Calculated properties

FeCuCa2O3S (P4/nmm); r2SCAN shifted to the HSE06 gap; calculated onset above band gap 0.23 eV; onset of direct absorption at 10 per μm 3.61 eV; direct absorption at 589 nm 0.00 per μm; efficiency of an ideal solar cell 0.5 μm thick by direct absorption 7.3 %
α-Cr2CaO4; r2SCAN+U; electrons per atom (filled shells, Cr 3d) 4.1; band centre from the valence band top (filled shells, Cr 3d) -2.31 eV; electrons per atom (filled shells, O 2p) 5.1; band centre from the valence band top (filled shells, O 2p) -3.54 eV
C19H7BF10O (P-1); r2SCAN+rVV10; mean Bader charge (C) 0.29 e; mean Bader charge (H) 0.06 e; mean Bader charge (B) 2.20 e; mean Bader charge (O) -1.37 e; mean Bader charge (F) -0.67 e
AcFe3B4O12 (R32); r2SCAN+U; hole mass (in the ab plane) 2.4 m_e; hole mass (along c) 5.3 m_e
RhPdNiS4 (Imma); r2SCAN meta-GGA; volume 16.7 Å³ per atom
La3Al2Sn4 (C2/m); r2SCAN meta-GGA; nearest neighbours (Al–Sn) 2.69 Å; nearest neighbours (La–Al) 3.22 Å; nearest neighbours (La–Sn) 3.26 Å
BiCeSr2O6 (P21/c); r2SCAN meta-GGA; mean Bader charge (Sr) 1.62 e; mean Bader charge (Ce) 2.30 e; mean Bader charge (Bi) 2.17 e; mean Bader charge (O) -1.29 e
Na3MnIn3Br8 (R-3m); r2SCAN+U+rVV10; largest spin moment within a sphere 4.59 μB
ScMgIn (P3m1); r2SCAN meta-GGA; absorption of a small sphere in water (400 to 700 nm) 15 μm²/μm³; absorption of a small sphere in water (700 to 1350 nm) 5.2 μm²/μm³
SiS2 (P21/c); r2SCAN+rVV10; elastic constant (C46) 2.0 GPa
Ac2PbBr2 (R-3m); r2SCAN+rVV10; distance to the next valence band 0.00 eV
BaSr2InO (P4/mmm); r2SCAN+rVV10; field gradient Vzz (O) -0.88 ×10²¹ V/m²; field gradient's asymmetry (O) 0.99; quadrupole coupling size (O) 0.545 MHz; highest NQR line (O) 0.144 MHz
CuMg2Sc (Cmcm); r2SCAN meta-GGA (remark: metallic, and in good metals electrons carry most of the heat); bulk over shear modulus 2.10; longitudinal sound speed 5.43 km/s; transverse sound speed 2.93 km/s; mean sound speed 3.27 km/s; Debye temperature 361 K; minimum lattice thermal conductivity 0.86 W/(m K)
NiP2O6 (C2/c); HSE06 hybrid DFT; calculated band gap 5.95 eV
Cu2SeS (P-4m2); r2SCAN meta-GGA; mean Bader charge (Cu) 0.57 e; mean Bader charge (Se) -0.45 e; mean Bader charge (S) -0.70 e
Sn2Ba5P6 (Pbam); r2SCAN+rVV10; formation energy -1.05 eV per atom